Calculated properties

crystal  space group  system  theory  remark  result
MgCdS2  I-42d  -  LDA+U  -  ε_∞ (isotropic average) 5.123; static refractive index n(0) averaged over directions 2.263; birefringence n_∥ − n_⊥ relative to the optic axis 0.004
Ni2Lu3O6  I4/mmm  in the unit cell of La3Ni2O6  PBEsol  doubtful  DOS spin polarization near E_F -7.95 %; largest local spin magnetic moment μ_spin 0.133 Bohr magnetons
orthorhombic lanthanum gallium oxide  -  shear strain of +1.2% between the [100] and [010] directions  PBEsol  -  strain energy per atom 0.504 meV/atom; shear stress 1.147 GPa
Ti2Ru3Al  P4/mmm  -  PET-OMat-S (machine-learned potential)  -  formation energy from the elements -0.75 eV atom⁻¹